When randomly placed Mo atoms on Cu sites in copper [Fm-3m] (5.8 defects per 100 lattice sites, initialized ferromagnetically) is calculated with PBEsol (remark: relaxed without spin), the shortest distance from Mo to the nearest Mo is 2.25 Å, the shortest distance from Mo to the nearest Cu is 2.52 Å and the shortest distance from Cu to the nearest Cu is 2.43 Å.